Computed values

Formula, Space group, Theory, Result
Pd4Mn3Mg, Fmmm, DFT (r2SCAN), mean atoms-in-molecules (AIM) charge on Mg 1.59 e; mean atoms-in-molecules (AIM) charge on Mn 0.75 e; mean atoms-in-molecules (AIM) charge on Pd -0.96 e
Ni5O12As2, C2, r2SCAN+U, mean atoms-in-molecules (AIM) charge on Ni 1.46 e; mean atoms-in-molecules (AIM) charge on As 2.82 e; mean atoms-in-molecules (AIM) charge on O -1.08 e
YPt2Si2, I4/mmm, DFT (r2SCAN), mean atoms-in-molecules (AIM) charge on Y 1.80 e; mean atoms-in-molecules (AIM) charge on Pt -1.37 e; mean atoms-in-molecules (AIM) charge on Si 0.47 e
NiMnP2O8, R3, r2SCAN+U, mean atoms-in-molecules (AIM) charge on Ni 1.47 e; mean atoms-in-molecules (AIM) charge on Mn 2.14 e; mean atoms-in-molecules (AIM) charge on P 3.90 e; mean atoms-in-molecules (AIM) charge on O -1.43 e
bixbyite-type chromium(III) oxide, -, r2SCAN+U, mean atoms-in-molecules (AIM) charge on Cr 1.87 e; mean atoms-in-molecules (AIM) charge on O -1.24 e
In2Ir3V, P4/mmm, DFT (r2SCAN), mean atoms-in-molecules (AIM) charge on V 1.34 e; mean atoms-in-molecules (AIM) charge on Ir -0.98 e; mean atoms-in-molecules (AIM) charge on In 0.80 e
SrCaMgBi2, Cmc21, r2SCAN+rVV10, mean atoms-in-molecules (AIM) charge on Sr 1.42 e; mean atoms-in-molecules (AIM) charge on Ca 1.36 e; mean atoms-in-molecules (AIM) charge on Mg 1.48 e; mean atoms-in-molecules (AIM) charge on Bi -2.13 e
ZnPtPd, I4mm, DFT (r2SCAN), mean atoms-in-molecules (AIM) charge on Pd -0.17 e; mean atoms-in-molecules (AIM) charge on Pt -0.43 e; mean atoms-in-molecules (AIM) charge on Zn 0.61 e
Sc2NiZn3, R-3m, DFT (r2SCAN), mean atoms-in-molecules (AIM) charge on Sc 1.47 e; mean atoms-in-molecules (AIM) charge on Ni -1.00 e; mean atoms-in-molecules (AIM) charge on Zn -0.65 e
IrCaRbH6, F-43m, DFT (r2SCAN), mean atoms-in-molecules (AIM) charge on Rb 0.75 e; mean atoms-in-molecules (AIM) charge on Ca 1.61 e; mean atoms-in-molecules (AIM) charge on Ir 0.01 e; mean atoms-in-molecules (AIM) charge on H -0.40 e
TaSe4At, P-1, r2SCAN+rVV10, mean atoms-in-molecules (AIM) charge on Ta 1.80 e; mean atoms-in-molecules (AIM) charge on Se -0.41 e; mean atoms-in-molecules (AIM) charge on At -0.15 e
LaCuFeO6, P1, r2SCAN+U, mean atoms-in-molecules (AIM) charge on La 2.19 e; mean atoms-in-molecules (AIM) charge on Cu 1.25 e; mean atoms-in-molecules (AIM) charge on Fe 1.86 e; mean atoms-in-molecules (AIM) charge on O -0.88 e
Al2Zr3N, P4132, DFT (r2SCAN), mean atoms-in-molecules (AIM) charge on Zr 1.16 e; mean atoms-in-molecules (AIM) charge on Al -0.79 e; mean atoms-in-molecules (AIM) charge on N -1.90 e
Ir4Rh2RuCo, P2/m, DFT (r2SCAN), mean atoms-in-molecules (AIM) charge on Co 0.46 e; mean atoms-in-molecules (AIM) charge on Ru 0.17 e; mean atoms-in-molecules (AIM) charge on Rh 0.07 e; mean atoms-in-molecules (AIM) charge on Ir -0.19 e
UBa3TlS6, R-3c, r2SCAN+rVV10, mean atoms-in-molecules (AIM) charge on Tl 0.54 e; mean atoms-in-molecules (AIM) charge on Ba 1.50 e; mean atoms-in-molecules (AIM) charge on U 2.14 e; mean atoms-in-molecules (AIM) charge on S -1.20 e
ZnPt9Sb2, P4/mmm, DFT (r2SCAN), mean atoms-in-molecules (AIM) charge on Pt -0.33 e; mean atoms-in-molecules (AIM) charge on Zn 0.78 e; mean atoms-in-molecules (AIM) charge on Sb 1.09 e
SnCd2Li4, R-3m, DFT (r2SCAN), mean atoms-in-molecules (AIM) charge on Li 0.86 e; mean atoms-in-molecules (AIM) charge on Cd -0.70 e; mean atoms-in-molecules (AIM) charge on Sn -2.02 e
SnLa3O, C2/m, r2SCAN+rVV10, mean atoms-in-molecules (AIM) charge on La 1.14 e; mean atoms-in-molecules (AIM) charge on Sn -1.97 e; mean atoms-in-molecules (AIM) charge on O -1.44 e
α-tetraphosphorus tetrasulfide, -, r2SCAN+rVV10, mean atoms-in-molecules (AIM) charge on P 0.61 e; mean atoms-in-molecules (AIM) charge on S -0.61 e
CrCm2N4, Pnma, DFT (r2SCAN), mean atoms-in-molecules (AIM) charge on Cr 1.74 e; mean net Bader charge per curium atom 1.94 e; mean atoms-in-molecules (AIM) charge on N -1.40 e
TaCaKS4, P21/m, r2SCAN+rVV10, mean atoms-in-molecules (AIM) charge on K 0.85 e; mean atoms-in-molecules (AIM) charge on Ca 1.55 e; mean atoms-in-molecules (AIM) charge on Ta 2.04 e; mean atoms-in-molecules (AIM) charge on S -1.11 e
Pt3Cs2Po4, Fmmm, r2SCAN+rVV10, mean atoms-in-molecules (AIM) charge on Cs 0.77 e; mean atoms-in-molecules (AIM) charge on Pt -0.56 e; mean atoms-in-molecules (AIM) charge on Po 0.04 e
Al2K3P3, P21/m, r2SCAN+rVV10, mean atoms-in-molecules (AIM) charge on K 0.77 e; mean atoms-in-molecules (AIM) charge on Al 2.14 e; mean atoms-in-molecules (AIM) charge on P -2.20 e
Sn4Sr3, Immm, DFT (r2SCAN), mean atoms-in-molecules (AIM) charge on Sr 1.36 e; mean atoms-in-molecules (AIM) charge on Sn -1.02 e